At the rev-vdW-DF2//r2SCAN+rVV10 level, the removal of one surface atom as WS3(g) on initially clean W(110) after adsorption of 14.2 S atoms per nm² (0.85 nm² surface cell) (remark: not checked against measurements; a rebuilt layer, which a real surface needn't reach; an upper bound) shows a removal energy at the easiest site found, with any ligands taken from the surface of 2.26 eV. According to HSE06//r2SCAN+rVV10, the removal of one surface atom as ZrCl4(g) on bare m-ZrO2(001) + 11.2 HCl(ads)/nm² in a rearranged geometry (1.07 nm² surface cell) (remark: not checked against measurements; a rebuilt layer, which a real surface needn't reach; an upper bound) has a removal energy at the easiest site found, with any ligands taken from the surface of 0.51 eV. At the r2SCAN+rVV10 level, the removal of one surface atom as Ru(g) on initially clean Ru(0001) after adsorption of 1.3 I atoms per nm² (0.76 nm² surface cell) (remark: not checked against measurements; an upper bound) shows a removal energy at the easiest site found, with any ligands taken from the surface of 8.23 eV. At the RPBE//r2SCAN+rVV10 level, the removal of one surface atom as GeO(g) on (100) surface of Si0.5Ge0.5, reconstructed p(2×2) with buckled dimers and initially bare, after adsorbing 9.8 O per square nanometre (1.23 nm² surface cell) (remark: not checked against measurements; a rebuilt layer, which a real surface needn't reach; an upper bound; one random arrangement of the alloy) shows a removal energy at the easiest site found, with any ligands taken from the surface of 4.36 eV. According to RPBE//r2SCAN+rVV10, the removal of one surface atom as H2O(g) on initially bare MgO(100), after adsorbing 8.5 HCl per nm² (1.41 nm² cell) (remark: not checked against measurements; a rebuilt layer, which a real surface needn't reach; an upper bound) has a removal energy at the easiest site found, with any ligands taken from the surface of 2.06 eV. According to HSE06//r2SCAN+rVV10, the removal of one surface atom as CO(g) on diamond(100)-(2×1), with one H on each dimer atom, after adsorbing 1.0 O per nm² (1.01 nm² surface cell) (remark: not checked against measurements; a rebuilt layer, which a real surface needn't reach; an upper bound) has a removal energy at the easiest site found, with any ligands taken from the surface of 4.26 eV. According to r2SCAN+rVV10, the removal of one surface atom as GaF3(g) on F-adsorbed GaAs(110) (θ = 8.9 F/nm², initially adsorbate-free surface) (1.35 nm² surface cell) (remark: not checked against measurements; a rebuilt layer, which a real surface needn't reach; an upper bound) has a removal energy at the easiest site found, with any ligands taken from the surface of 2.71 eV. According to HSE06//r2SCAN+rVV10, the removal of one surface atom as SiBr2(g) on initially bare Si(111), with adatoms and rest atoms (2×2), after adsorbing 2.6 Br per nm² (1.53 nm² cell) (remark: not checked against measurements; an upper bound) has a removal energy at the easiest site found, with any ligands taken from the surface of 4.00 eV.